WB4 (P63/mmc), face: (1 0 0), rich: B by DFT-PBEsol => γ_(100) (most stable termination, B-rich limit) 3.07 J/m², work function of the most stable (100) termination in the B-rich limit 5.26 eV